HSEsol gives the (100) surface of Ti7Nb3 (space group C2/m) (13.0 Å film) (remark: doubtful: it includes the strain energy of another functional's geometry) a surface energy of 2.44 J/m2.
r2SCAN meta-GGA predicts that the Mg2RhSr (11-20) surface (space group R3m, No. 160) (6.9 Å thick) has a surface energy of 0.80 J/m2.
r2SCAN meta-GGA predicts that the AgAu4Cu3Sn4 (010) surface (space group C2/m, No. 12) (13.1 Å thick) has a surface energy of 0.78 J/m2.
DFT (PBEsol) predicts that the CoNi2Si6 (100) surface (space group C2/m, No. 12) (7.6 Å thick) has a surface energy of 1.62 J/m2.
HSE06 hybrid DFT gives the B2RuTi2 (100) surface (space group P4/mbm, No. 127) (8.7 Å thick) (remark: doubtful: it includes the strain energy of another functional's geometry) a surface energy of 4.00 J/m2.
DFT (PBEsol) predicts that the AsLiSr (010) surface (space group Pnma, No. 62) (11.2 Å thick) has a surface energy of 0.77 J/m2.
HSE06 hybrid DFT gives the CsH (10-10) surface (space group P6_3/mmc, No. 194) (18.6 Å thick) a surface energy of 0.16 J/m2.
BEEF-vdW gives the (10-10) surface of Ba2Cu6P3 (space group P-62m) (13.3 Å film) (remark: doubtful: it includes the strain energy of another functional's geometry) a surface energy of 0.61 J/m2.
DFT (PBEsol) gives the Se2SmTl (11-20) surface (space group R-3m, No. 166) (4.2 Å thick) a surface energy of 0.50 J/m2.
HSE06 hybrid DFT gives the NiO6V2 (010) surface (space group Amm2, No. 38) (5.3 Å thick) a surface energy of 0.39 J/m2.
DFT (PBEsol) gives the (010) surface of CrPt5 (space group Cmmm) (5.8 Å film) a surface energy of 1.99 J/m2.
PET-OMat-S+D3(BJ) (machine-learned potential) predicts that the wurtzite CdSe (10-10) surface (space group P6_3mc, No. 186) (11.2 Å thick) has a surface energy of 0.41 J/m2.
r2SCAN meta-GGA gives the (11-20) surface of In3Al2N2P3 (space group R3m) (3.8 Å film) a surface energy of 0.69 J/m2.
PET-OMat-S (machine-learned potential) gives the Mn5Ta4Ti (110) surface (space group P4/mmm, No. 123) (6.4 Å thick) a surface energy of 2.67 J/m2.
HSE06 hybrid DFT predicts that the Cs2S3TeY2 (11-20) surface (space group P3m1, No. 156) (6.2 Å thick) has a surface energy of 0.50 J/m2.
BEEF-vdW predicts that the tetragonal GeP (110) surface (10.0 Å thick) (remark: doubtful: it includes the strain energy of another functional's geometry) has a surface energy of 0.53 J/m2.
PBEsol+D3(BJ) gives the Au2BaGeTe4 (010) surface (space group I222, No. 23) (4.0 Å thick) (remark: doubtful: it includes the strain energy of another functional's geometry) a surface energy of 0.46 J/m2.
DFT (PBEsol) gives the (111) surface of L12 TiIr3 (space group Pm-3m) (6.6 Å film) a surface energy of 2.87 J/m2.
optPBE-vdW predicts that the BaCaPt (100) surface (space group P4/nmm, No. 129) (4.7 Å thick) (remark: doubtful: it includes the strain energy of another functional's geometry) has a surface energy of 0.37 J/m2.
LDA+U predicts that the (11-20) surface of ilmenite NiTiO3 (space group R-3) (5.0 Å film) (remark: not the ground state; doubtful: it includes the strain energy of another functional's geometry) has a surface energy of 1.89 J/m2.
PET-MAD-S 1.6 (machine-learned potential) predicts that the HfIr2Mg (110) surface (space group P4/mmm, No. 123) (11.4 Å thick) has a surface energy of 2.15 J/m2.
DFT (PBEsol) gives the AlInTe3 (001) surface (space group P2_1/c, No. 14) (11.1 Å thick) a surface energy of 0.36 J/m2.
r2SCAN meta-GGA predicts that the CoNi5 (001) surface (space group P2/m, No. 10) (12.0 Å thick) (remark: doubtful: it includes the strain energy of another functional's geometry) has a surface energy of 2.04 J/m2.
HSE06 hybrid DFT predicts that the GeS2 (010) surface (space group Fdd2, No. 43) (15.0 Å thick) has a surface energy of 0.26 J/m2.